formula & symmetry & lab value & theory & remark & formation energy from the elements [eV atom⁻¹] \\
\hline
BiF$_6$Sb & Amm2, orthorhombic & - & DFT (r2SCAN) & - & -2.5 \\
Hf$_3$Pd$_2$Sb$_6$Ta & Fmm2, orthorhombic & - & r2SCAN+SOC & - & -0.4 \\
HfPt2Se3Te3 & P3m1 & - & PET-OMat-S (machine-learned potential) & doubtful: it includes the strain energy of another functional's geometry & -0.5 \\
ordered KAuSe$_{0.5}$Te$_{0.25}$S$_{0.25}$ & Imm2, orthorhombic & - & vdW-DF3-opt1 & doubtful: it relaxed to a cell whose proportions differ from the given one's by over 8% & -0.7 \\
zinc fluoride & R$\bar{3}$m, rhombohedral & ZnF2 (P42/mnm): formation enthalpy = -764.4 kJ/mol (298 K, fluorine bomb calorimetry) & TM & doubtful: it includes the strain energy of another functional's geometry & -2.3 \\
ordered HgGe$_{0.5}$Si$_{0.5}$As$_2$ & I$\bar{4}$2m, tetragonal & - & r2SCAN+SOC & doubtful: it includes the strain energy of another functional's geometry & 0.0 \\
Co$_3$Mn$_4$Pt & Im$\bar{3}$m, cubic & - & MS0 & - & -0.3 \\
BeCd3Se4 & R3m & - & SOGGA & doubtful: it includes the strain energy of another functional's geometry & -0.5 \\
Cu$_3$Ru & I4/mmm, tetragonal & - & r2SCAN+D3(BJ)-ATM & - & 0.3 \\
PdW$_3$ & Pm$\bar{3}$n, cubic & - & DFT (r2SCAN) & - & 0.2 \\
ordered CdS$_{0.8}$Te$_{0.2}$ & P3m1, trigonal & - & MACE-MPA-0 (machine-learned potential) & - & -0.6 \\
MoNi2 & C2/c & - & hybrid DFT (HSE06) & doubtful: it includes the strain energy of another functional's geometry & 0.1 \\